r2SCAN+rVV10 gives La-doped tetragonal (P42/nmc) HfO₂ with La on 6.25% of cation sites and compensating vacancies on 1.56% of O sites (εxx = εyy = +3% referred to the polar phase's (111) plane, this phase's own lowest-energy orientation, one SQS realization, Hf₃₀La₂O₆₃) (remark: the tetragonal cell is distorted, and is tetragonal only on average) a volume per cation site of 34.59 Å³ and a mean in-plane stress (positive if tensile) of 2.5 GPa.
PBEsol at r2SCAN's lattice predicts that a nitrogen-on-oxygen substitution next to an yttrium-on-hafnium substitution in ordered Hf₀.₅Zr₀.₅O₂ (Pc) (orthorhombic (polar), (001) planes occupied alternately by Hf and Zr, defect charge +3, O site with CN = 3, C1 local symmetry) has a mean distance from N to 2 O neighbours (for the defect's N) of 1.349 Å.
r2SCAN+rVV10//rev-vdW-DF2 predicts that the elementary step CH₃CH(CH₃)OH* → CH₃CH(CH₃)O* + H* on Ru(0001) precovered with 1.9 cyclopentadienyl groups per nm² (in-plane cell area 1.59 nm²) (remark: the same calculation in rev-vdW-DF2 missed its lab check on clean surfaces' barriers) has an activation barrier from the adsorbed reactant of 0.61 eV.
PW6B95-D3(BJ)//ωB97X-D3(BJ) predicts that the complex of ZrF₃I with SiH₂FI formed when ZrF₄ and SiH₂I₂ exchange ligands in the gas phase (calculated as a singlet) (remark: not checked against measurements) has an enthalpy at 298 K relative to the separated reactants of -49.4 kJ/mol.
RPBE predicts that a single Co adatom on Ta(110) with 0.25 ML W substituted into the top layer (remark: not checked against measurements; functionals disagree on its spin; the added element's arrangement is assumed) has a hopping diffusion barrier in the easiest direction of 0.773 eV.
PBEsol on HSE06 geometries gives a scandium-on-gallium substitution next to a native nitrogen interstitial in wurtzite gallium nitride (charge state +1, S = 1, approximately Cs symmetry) a net spin on all the Ga atoms of 0.17 electrons, a net spin on all the N atoms of 1.75 electrons and a net spin on all the Sc atoms of 0.08 electrons.
r2SCAN predicts that a Zn atom (bonded to 5 O; 2.30 Å from the defect) at an O vacancy (charge +2; the missing O was bonded to 2 In and 2 Zn; nearest metals Zn at 2.3 Å, Zn at 2.3 Å, In at 2.7 Å, In at 3.0 Å and Zn at 3.0 Å) in amorphous In-Zn oxide (In:Zn = 1:2) (remark: not checked against measurements; a learned potential made the glass; without the cell's charged background, about 0.2 eV higher per unit of positive charge; with the core hole its sign may differ) has an initial-state Zn 1s binding-energy shift (relative to its element's mean in the defect-free film) of -0.01 eV and an initial-state Zn 1s binding-energy shift (relative to the same atom without the defect) of 0.17 eV.
rev-vdW-DF2 predicts that the reaction Ni(Me-amd)* → Ni* + Me-amd* on Si-terminated NiSi2(111) precovered with 5.2 Cl per nm² (1.15 nm² cell, Me-amd: N,N'-dimethylacetamidinate) (remark: this method missed its lab check on clean surfaces' barriers; the clean surface was searched harder than the layer) has an energy of the transition state less that on the clean surface, both relative to the gas of 0.10 eV.
LC-ωPBE-D3(BJ)/SMD//B3LYP-D4 predicts that Si–N bond cleavage in the silicon nitride cluster model Si(NH₂)₃-NH₂ by HF with H₃PO₄ in aqueous solution (extra explicit H2O: 3, etchant: 1 mol/L, preassociated, mechanism: associative, path: alternative to lowest found) (remark: this method missed its lab check; rough, as a constrained structure stands in for a saddle; ωB97M-V's Si-N barriers are far below those from measured etch rates) has a Gibbs energy barrier at 25 °C (largest rise from the reactants or any minimum reached first) of 46.6 kJ/mol.
LAK on r2SCAN geometries predicts that an In atom (bonded to 6 O; 3.34 Å from the defect) at an O vacancy (charge 0; the missing O was bonded to 3 In; nearest metals In at 1.6 Å, In at 1.9 Å, In at 2.3 Å, In at 3.3 Å and In at 3.5 Å) in non-crystalline In-Ga oxide of metal composition In:Ga = 2:1 (remark: such values missed their lab check, which had only other elements; a learned potential made the glass) has a quadrupole coupling C_Q of ¹¹⁵In of 218 MHz.
r2SCAN predicts that C on O's site next to P on Si's site in alpha-quartz SiO2 (P3221) (in its lowest form at each charge) (remark: the supercell may bias an open shell's anisotropy; not checked against measurements) has a slope of the formation energy with tensile biaxial strain in the (001) plane (charge 0) of -7 meV/%, a slope of the formation energy with tensile strain under uniaxial stress along [100] (charge 0, minimum over orientations) of -22 meV/% and a slope of the formation energy with tensile strain under uniaxial stress along [100] (charge 0, maximum over orientations) of 23 meV/%.
optB88-vdW//rev-vdW-DF2 predicts that the reaction HfH(cyclo[CCHCHCHCH])Cp(NH)* → HfH(cyclo[CCHCHCHCH])(NH)* + (Cp)* on Hf/N-terminated HfN(100) (remark: this method puts whole depositions too far uphill) has a reaction energy (each species adsorbed separately) of 0.10 eV.
rev-vdW-DF2 on r2SCAN+rVV10 geometries gives one silicon atom on suspended defect-free graphene (remark: r2SCAN+rVV10 missed the one such barrier measured; bonds of the sheet break open; partly strain, at r2SCAN+rVV10's lattice constant) an energy relative to the free atom (at the transition state for passing through) of 5.65 eV.
r2SCAN gives an O atom (neighbours Ga at 1.88 Å (which has 5 O), Zn at 2.07 Å (5 O), In at 2.08 Å (5 O), Zn at 2.27 Å (5 O); 3.16 Å from the defect) at an O vacancy (charge +2; the missing O was bonded to 3 In; nearest metals In at 2.5 Å, In at 2.6 Å, In at 3.0 Å, Zn at 3.2 Å and Zn at 3.4 Å) in amorphous indium gallium zinc oxide with an atomic ratio of In:Ga:Zn = 3:1:2 (remark: such values missed their lab check; a learned potential made the glass) a quadrupole coupling C_Q of ¹⁷O of 3.48 MHz and a field-gradient asymmetry η of 0.81.
G0W0@ωB97X-D3(BJ)//ωB97X-D3(BJ) gives gaseous HfCp2Br (name: bromobis(cyclopentadienyl)hafnium) (remark: not checked against measurements) a binding energy of occupied level 1 (counted from the highest, with levels of like energy grouped) of 5.8 eV, a binding energy of occupied level 2 (counted from the highest, with levels of like energy grouped) of 8.5 eV, a binding energy of occupied level 3 (counted from the highest, with levels of like energy grouped) of 9.2 eV, a binding energy of occupied level 4 (counted from the highest, with levels of like energy grouped) of 9.5 eV, a binding energy of occupied level 5 (counted from the highest, with levels of like energy grouped) of 9.7 eV and a binding energy of occupied level 6 (counted from the highest, with levels of like energy grouped) of 9.9 eV.
HISS gives an O vacancy near the interface of an amorphous Al₂O₃ layer on a WSe₂ monolayer (site with bonds to 3 Al in the amorphous Al₂O₃ layer, 5.5 Å from interface 2, EF at the top of the monolayer WSe₂ valence band, with respect to O₂ molecules) (remark: one site in one model; not checked against measurements) a formation energy (charge +1) of 5.38 eV and a formation energy (charge 0) of 6.43 eV.